DFT results

| formula | symmetry | system | method | remark | result |
|---|---|---|---|---|---|
| MnCrFe8B4Si2 | I4/m | - | DFT-LDA | - | DOS near E_F (about ±0.4 eV) 1.097 states/eV per atom; spin polarization around the Fermi energy -13.66 %; largest single-site spin moment (m_max) 1.591 Bohr magnetons |
| Co6NbTi | P4/mmm | - | GGA-PBEsol | - | DOS near E_F (about ±0.4 eV) 1.194 states/eV per atom |
| AgEuAs | P63/mmc | - | DFT-LDA | doubtful | DOS near E_F (about ±0.4 eV) 1.030 states/eV per atom; spin polarization around the Fermi energy 78.88 % |
| TaWS2Se2 | P-6m2 | neutral tungsten antisite on the tantalum site (WTa), cell size N_atoms = 24 | rev-vdW-DF2 | - | DOS near E_F (about ±0.4 eV) 0.302 states/eV per atom |
| CaPd2Ge2 | I4/mmm | Sr substituting for Ca, 1 in 5 | r2SCAN meta-GGA | - | DOS near E_F (about ±0.4 eV) 0.496 states/eV per atom |
| HfTiVN3 | P3m1 | - | WC | - | DOS near E_F (about ±0.4 eV) 0.510 states/eV per atom |
| Al2Nb3Ti3C4 | P-3m1 | indium incorporated on the aluminum sublattice (InAl), with 25% indium | optB88-vdW | - | DOS near E_F (about ±0.4 eV) 0.321 states/eV per atom |
| NiMgH2 | P4/mmm | cadmium incorporated on the magnesium sublattice (CdMg), +1% biaxial strain in the (001) plane (indexed on the ordered cell), 1 in 8 | GGA-PBE | - | DOS near E_F (about ±0.4 eV) 0.172 states/eV per atom |
| Zr7HfN8 | I4/mmm | tin incorporated on the zirconium sublattice (SnZr) (site 3 of 3), with 7.14% tin | rSCAN | - | DOS near E_F (about ±0.4 eV) 0.334 states/eV per atom |
| Zr2N | P42/mnm | - | GGA-PBEsol | - | DOS near E_F (about ±0.4 eV) 0.509 states/eV per atom |
| ruthenium monoaluminide (RuAl) | P4/mmm | -2.4% biaxial strain in the (001) plane | GGA-PBE | - | DOS near E_F (about ±0.4 eV) 0.702 states/eV per atom |
| TaHfSi | Fmmm | niobium incorporated on the tantalum sublattice (NbTa), with 8.33% niobium | GGA-PBE | - | DOS near E_F (about ±0.4 eV) 0.537 states/eV per atom |
| ZrTi3Si4 | Pm | - | vdW-DF-cx | - | DOS near E_F (about ±0.4 eV) 0.373 states/eV per atom |
| Ti3C2Si MAX phase | - | - | r2SCAN meta-GGA | - | DOS near E_F (about ±0.4 eV) 0.288 states/eV per atom |
| MoGeSi | I4mm | neutral germanium-site vacancy (VGe), cell size N_atoms = 27 | GGA-PBEsol | - | DOS near E_F (about ±0.4 eV) 0.394 states/eV per atom |
| HfNbCN | R3m | neutral N-on-C antisite, 28-atom cell | GGA-PBEsol | - | DOS near E_F (about ±0.4 eV) 0.323 states/eV per atom |